First-principles data

crystal; symmetry; case; method; result
ordered AlP0.8As0.2; No. 82; -; GW (G₀W₀@PBE); calculated band gap 2.23 eV
L12 MgAg3; Pm-3m; +0.5% biaxial strain in the (001) plane; optB88-vdW; "DOS within ~0.2 eV of EF 0.282 states/eV per atom; Fermi-surface average of vF 13.15 10⁵ m/s; E_strain 0.319 meV/atom; average in-plane stress (tensile positive) 0.527 GPa"
Ni6BGa2; No. 189; -; MACE-MPA-0 (machine-learned potential); "elastic stiffness constant C44 105.2 GPa; Poisson's ratio from the Hill-averaged bulk and shear moduli 0.321; longitudinal wave velocity of the polycrystalline aggregate 5.577 km/s; aggregate shear-wave velocity VS 2.865 km/s; θD from the mean sound velocity 430.8 K"
In4PAs2Sb; Pm; +0.75% biaxial strain in the (001) plane; PBEsol; "cell parameter a 7.585 Å; lattice constant b 4.373 Å; c-axis lattice parameter 7.514 Å; density 5.390 g/cm3; ⟨dNN⟩ 2.627 Å; d_min(P–first shell) 2.557 Å"